{"compound": "F₆PbTi", "space_group": "Fm3̄m, No. 225", "system": "-3% axial strain in the [001] direction", "method": "r2SCAN meta-GGA", "calculated min. direct gap [eV]": 4.043}